Calculated properties

tetragonal Cs₃Cl₄ (space group I4/mmm) / PBE / heat of formation -1.7 eV per atom
hexagonal GaCuCe (space group P6̄2m) / PBE / heat of formation -0.4 eV per atom
α-VSr₂O₄ / PBE+U / heat of formation -2.9 eV per atom
FeTh4I4 (space group C2/m) / r2SCAN+rVV10 / heat of formation -0.7 eV per atom
LiBS2O8 (space group P-4) / r2SCAN / heat of formation -1.7 eV per atom
trigonal Ti₃Cr₂Cu₂Se₈ (space group P3̄m1) / r2SCAN+rVV10 / heat of formation -0.9 eV per atom
monoclinic K₂PH₂ (space group Cm) / r2SCAN / heat of formation -0.4 eV per atom
orthorhombic MnMg₂N₃ (space group Cmc2₁) / r2SCAN / heat of formation -0.7 eV per atom